Compound & Space group & System & Method & C$_Q$(⁶⁹Ga) [MHz] & Integrated spin magnetization in the atom's Voronoi volume [electrons] \\
\hline
wurtzite GaN & P6$_3$mc, No. 186 & K substituting for Ga (K$_{\mathrm{Ga}}$), charge 0, spin 1, about Cs symmetry, nucleus: Ga with 4 N at 1.94 to 2.00 Å, 4.95 Å from the atom with the most spin & r2SCAN on HSE06 geometries & 10.6 & -0.001 \\